Computed values

According to HSE06 on r2SCAN geometries, a Zn atom (bonded to 4 O; 3.71 Å from the defect) at an O vacancy holding one H (charge +1; as H on metal; the missing O was bonded to 2 In and 2 Zn; nearest metals In at 2.0 Å, Zn at 2.2 Å, Zn at 2.2 Å, In at 2.6 Å and Zn at 3.2 Å) in amorphous form of InGaZnO₄ (remark: such values missed their lab check; a learned potential made the glass) has a C_Q (e²qQ/h) of ⁶⁷Zn of 35.6 MHz.